- thallium-doped SiGe (F-43m) with a dopant concentration of 3.7×10²⁰ atoms/cm³ (1.56% of the germanium replaced), ordered alloy supercell, periodic charge-neutral doping, pristine r2SCAN lattice constants, SOC not included: TASK on r²SCAN geometries (remark: not checked against measurements) shift on doping of the lowest level into which the valence band edge splits -0.501 eV, spectral weight of the lowest level into which the valence band edge splits 14 %, shift on doping of the second-lowest level into which the valence band edge splits 0.144 eV, spectral weight of the second-lowest level into which the valence band edge splits 85 %